Computed values

* β-TiAl2O5 [Cmcm], biaxially strained by +0.75% in the (100) plane: r2SCAN computed bandgap energy 3.50 eV
* chalcopyrite InCuTe2: HSE06 (remark: without LO-TO splitting) highest Γ-point phonon frequency 172 cm^-1